First-principles data

[DFT-r2SCAN] Y-Cu-Zn compound YCu₂Zn₂ (I4/mmm): electric field gradient Vzz at Zn = -3.22 ×10²¹ V/m², EFG asymmetry (Zn) = 0.00, size of the Zn NMR quadrupolar coupling CQ = 9.50 MHz, highest zero-field quadrupole resonance frequency of the Zn nuclei = 2.85 MHz
[r²SCAN with spin–orbit coupling] Ba4PbTi3O12 (Im-3m): electronic band gap at the r2SCAN+SOC level = 1.98 eV
[DFT-r2SCAN] nickel boride Ni₃B (P2₁/m) (remark: metallic, and in good metals electrons carry most of the heat): ratio of bulk to shear moduli (K/G) = 3.40, compressional wave velocity = 6.23 km/s, transverse speed of sound = 2.86 km/s, Debye sound velocity vD = 3.22 km/s, Debye temperature θD = 456 K, theoretical minimum κL = 1.5 W/m-K
[DFT-r2SCAN] Zr2TiNiPd3As4 (Pm): PDOS(EF) of zirconium 4d orbitals per eV per atom of Zr = 0.26, PDOS(EF) of titanium 3d orbitals per eV per atom of Ti = 0.63, PDOS(EF) of nickel 3d orbitals per eV per atom of Ni = 0.22, PDOS(EF) of palladium 4d orbitals per eV per atom of Pd = 0.085, PDOS(EF) of arsenic 4s orbitals per eV per atom of As = 0.006, PDOS(EF) of arsenic 4p orbitals per eV per atom of As = 0.077
[DFT-r2SCAN] Mg3Pt2Au (P4/mmm): electronic density of states N(EF) with SO coupling = 0.24 per eV per atom
[DFT-r2SCAN] Mn-Cu-Zn compound MnCu₂Zn₈ (P1̄): Cu–Zn nearest-neighbor distance = 2.60 Å, shortest Zn–Zn bond length = 2.60 Å, Mn–Zn nearest-neighbor distance = 2.65 Å
[DFT-r2SCAN] Y-Pd-Al compound Y₄PdAl (F4̄3m): L* = 79, a* (CIELAB colour) = 0.00, b* = -1, CIELAB chroma = 1
[r²SCAN+U] barium strontium chromium oxide BaSrCrO₄ (P2₁/m): second-order elastic constant C11 = 108 GPa, second-order elastic constant C12 = 32.7 GPa, second-order elastic constant C13 = 56.2 GPa, second-order elastic constant C22 = 73.9 GPa, second-order elastic constant C23 = 39.1 GPa, second-order elastic constant C33 = 137 GPa